Calculated properties

Compound  System  Functional  Remark  Binding energy of the occupied level numbered 5 from the HOMO, degenerate sets counted once [eV]  Binding energy of the occupied level numbered 6 from the HOMO, degenerate sets counted once [eV]  Binding energy of the occupied level numbered 7 from the HOMO, degenerate sets counted once [eV]
gaseous POF  name: fluorooxophosphorus  G0W0@ωB97X-D3(BJ)//ωB97X-D3(BJ)  not checked against measurements  20.8  31.9  38.7